Computed values

Task: estimate the r²SCAN result for HgBaKSb [#215].
Answer: volume 36 Å³/atom

Q: What does PBEsol give for HfSc2Sr3O9 [#164]?
A: The volume is 14 Å³/atom.